First-principles data

Al3B2As4Sb in R3m | PBEsol | ΔEf 0.1 eV per atom
Lu3C2 in P-3m1 | MS-B86bl | ΔEf -0.4 eV per atom
GaCuV4 in Cmmm | PBEsol | ΔEf 0.0 eV per atom
Y2Ni2Si in Immm | r2SCAN+rVV10 (remark: doubtful: it includes the strain energy of another functional's geometry) | ΔEf -0.7 eV per atom
In4GaSb5 in Imm2 | PBEsol | ΔEf -0.1 eV per atom
MgZn2STeSe in C2 | LDA | ΔEf -0.7 eV per atom
In3Hg2Au3Te8 in P-4 | SevenNet-l3i5 (machine-learned potential) | ΔEf -0.2 eV per atom
AgMgCsSe2 in Cmme | LDA | ΔEf -1.0 eV per atom